Simulation summary

crystal, symmetry, system, theory, remark, surface energy [J/m^2]
GdAgTi2O6, Pmc21, (001) surface, r2SCAN meta-GGA, may be polar, 1.36
Mo₃Ir, "Pm3̄n, no. 223", (111) surface, DFT (PBEsol), -, 3.23
Co₃Ru, "P6̄m2, no. 187", (101̄0) surface, r2SCAN meta-GGA, -, 2.26
PrTa₂Si₂C, "P4/mmm, no. 123", (001) surface, r2SCAN meta-GGA, -, 1.50